First-principles data

amorphous SiO2 with 4.1 OH per 100 Å² of surface, reaction O-H* + Mo(NtBu)2(NMe2)2 → O-Mo(NtBu)(NHtBu)(NMe2)2* (Mo(NtBu)2(NMe2)2 = bis(tert-butylimido)bis(dimethylamido)molybdenum), lateral cell area 1.45 nm², under 10 Pa of gas by transition-state theory on HSE06-D3(BJ)//r²SCAN+rVV10 (remark: r2SCAN+rVV10 missed its lab check on sticking probabilities; a lower path may exist; one patch of a glass that a learned potential made; the adsorbed and transition states count from slightly different forms of the surface; the reference surface relaxed to a lower form; the slab has a lower form; with estimated vibrations) => base-10 logarithm of the unimolecular rate constant from the adsorbed state in s⁻¹ at 250 °C 8.1